Simulation summary

With HSE, we obtain for CuSn2 (Fm-3m) an energy of formation of 0.1 eV/atom.
With GGA-PBEsol, we obtain for InLiTe2 (P-3m1) an energy of formation of -0.5 eV/atom.
With r²SCAN, we obtain for NbZrN2 (P-6) an energy of formation of -1.5 eV/atom.
With MACE-MPA-0 (machine-learned potential), we obtain for MgZn3O4 (P-4m2) an energy of formation of -1.9 eV/atom.